Simulation summary

Calculations on a single Ir adatom at a B step (with a triangular microfacet) of Rh(111) with transition-state theory on PBEsol (remark: the same calculation in r2SCAN+rVV10 missed its lab check on barriers; the adatom is metastable, as it's lower once it enters or rearranges the surface) yield a terrace hopping rate per path at 25 °C of 5.5e+07 s⁻¹, a terrace hopping rate per path at 100 °C of 4.6e+08 s⁻¹, a terrace hopping rate per path at 250 °C of 5.1e+09 s⁻¹ and a terrace hopping rate per path at 400 °C of 1.9e+10 s⁻¹.